Computed values

TaSn intermetallic in P63/mmc, No. 194 by PBEsol → volume 26.7 Å³/atom